Simulation summary

According to vdW-DF-cx, Ba2LaN2 in P-3m1, no. 164 has a ρ_calc of 5.57 g/cm3, an energy above the convex hull of competing phases of 6 meV atom⁻¹ and a density of states at the Fermi level of 0.43 per eV per atom. According to PBEsol, NpReB4 in Pbam, no. 55 has a ρ_calc of 12.91 g/cm3 and a density of states at the Fermi level of 0.99 per eV per atom.